Simulation summary

compound, space group, theory, share of Rashba's pattern in the conduction edge's spins in HSE06 [%], share of the conduction edge's spins on one axis in HSE06 [%], overall share of the conduction edge's spins on one axis in HSE06 [%], valley splitting of the valence edge in HSE06 [meV], excess of the least direct gap over the band gap with spin-orbit coupling in HSE06 [eV]
CsBi(CO3)2, P21, HSE06 with spin-orbit coupling, 16, 100, 98, 0.000, 0.12
AgBiO2, Pca21, HSE06 with spin-orbit coupling, 39, 99, 98, 0.000, 0.00